Calculated properties

Calculations on V_O in a-InGaZnO<sub>4</sub> (cooling rate 270 K/ps) (168-atom cell, configuration 3) with DD-PBE0 + transition-state theory with r²SCAN prefactors (remark: a learned potential made the glass; not checked against measurements; corrected for the glass's own relaxation) yield a log10 of the defect's diffusivity in cm²/s (at 100 °C, Fermi level at the conduction band minimum, with trapping at charge 0) of -33.8, a log10 of the defect's diffusivity in cm²/s (at 200 °C, Fermi level at the conduction band minimum, with trapping at charge 0) of -26.7, a log10 of the defect's diffusivity in cm²/s (at 300 °C, Fermi level at the conduction band minimum, with trapping at charge 0) of -22.1 and a log10 of the defect's diffusivity in cm²/s (at 400 °C, Fermi level at the conduction band minimum, with trapping at charge 0) of -18.9.

With HSE06 + transition-state theory with r²SCAN prefactors, we obtain for H interstitial in amorphous In-Ga-Zn-O (In:Ga:Zn = 2:1:2) (161-atom cell, configuration 1) (remark: a learned potential made the glass; the activation energy is too high, to judge by measurements) a log10 of the defect's diffusivity in cm²/s (charge +1, at 100 °C) of -16.1, a log10 of the defect's diffusivity in cm²/s (charge +1, at 200 °C) of -12.9, a log10 of the defect's diffusivity in cm²/s (charge +1, at 300 °C) of -10.8 and a log10 of the defect's diffusivity in cm²/s (charge +1, at 400 °C) of -9.3.

Calculations on an O vacancy in amorphous In-Ga-Zn oxide (In:Ga:Zn = 1:3:2) (168-atom sample no. 6) with r²SCAN + transition-state theory (remark: a learned potential made the glass; not checked against measurements) yield a log10 of the defect's diffusivity in cm²/s (at 100 °C, Fermi level at the conduction band minimum, with trapping at charge 0) of -26.2, a log10 of the defect's diffusivity in cm²/s (at 200 °C, Fermi level at the conduction band minimum, with trapping at charge 0) of -21.3, a log10 of the defect's diffusivity in cm²/s (at 300 °C, Fermi level at the conduction band minimum, with trapping at charge 0) of -18.1 and a log10 of the defect's diffusivity in cm²/s (at 400 °C, Fermi level at the conduction band minimum, with trapping at charge 0) of -15.8.

Calculations on an O vacancy in amorphous In-Ga oxide (In:Ga = 1:2) (180-atom sample no. 5) with r²SCAN + transition-state theory (remark: a learned potential made the glass; not checked against measurements) yield a log10 of the defect's diffusivity in cm²/s (charge +2, at 100 °C) of -14.3, a log10 of the defect's diffusivity in cm²/s (charge +2, at 200 °C) of -11.9, a log10 of the defect's diffusivity in cm²/s (charge +2, at 300 °C) of -10.3 and a log10 of the defect's diffusivity in cm²/s (charge +2, at 400 °C) of -9.2.

Calculations on interstitial H in non-crystalline In-Zn oxide of metal ratio In:Zn = 5:1 (174-atom cell, configuration 3) with HISS + transition-state theory with r²SCAN prefactors (remark: a learned potential made the glass; the activation energy is too high, to judge by measurements; corrected for the glass's own relaxation) yield a log10 of the defect's diffusivity in cm²/s (charge +1, at 100 °C) of -16.7, a log10 of the defect's diffusivity in cm²/s (charge +1, at 200 °C) of -13.4, a log10 of the defect's diffusivity in cm²/s (charge +1, at 300 °C) of -11.3 and a log10 of the defect's diffusivity in cm²/s (charge +1, at 400 °C) of -9.8.

With HSE06 (relaxed in HSE06) + transition-state theory with r²SCAN prefactors, we obtain for O vacancy in a-Ga<sub>2</sub>O<sub>3</sub> (180-atom cell, configuration 8) (remark: a learned potential made the glass; not checked against measurements) a log10 of the defect's diffusivity in cm²/s (charge +2, at 100 °C) of -20.0, a log10 of the defect's diffusivity in cm²/s (charge +2, at 200 °C) of -16.2, a log10 of the defect's diffusivity in cm²/s (charge +2, at 300 °C) of -13.8 and a log10 of the defect's diffusivity in cm²/s (charge +2, at 400 °C) of -12.1.

Calculations on V_O in a-In-Ga-Zn-O (In:Ga:Zn = 1:2:1) (171-atom cell, configuration 4) with r²SCAN + transition-state theory (remark: a learned potential made the glass; not checked against measurements; corrected for the glass's own relaxation) yield a log10 of the defect's diffusivity in cm²/s (at 100 °C, Fermi level at the conduction band minimum, with trapping at charge 0) of -27.1, a log10 of the defect's diffusivity in cm²/s (at 200 °C, Fermi level at the conduction band minimum, with trapping at charge 0) of -21.7, a log10 of the defect's diffusivity in cm²/s (at 300 °C, Fermi level at the conduction band minimum, with trapping at charge 0) of -18.2 and a log10 of the defect's diffusivity in cm²/s (at 400 °C, Fermi level at the conduction band minimum, with trapping at charge 0) of -15.7.

With HISS + transition-state theory with r²SCAN prefactors, we obtain for interstitial H in amorphous In-Ga-Zn oxide (In:Ga:Zn = 4:2:3) (168-atom sample no. 5) (remark: a learned potential made the glass; the activation energy is too high, to judge by measurements; the highest saddle's energy is only estimated) a log10 of the defect's diffusivity in cm²/s (charge +1, at 100 °C) of -20.8, a log10 of the defect's diffusivity in cm²/s (charge +1, at 200 °C) of -16.5, a log10 of the defect's diffusivity in cm²/s (charge +1, at 300 °C) of -13.6 and a log10 of the defect's diffusivity in cm²/s (charge +1, at 400 °C) of -11.6.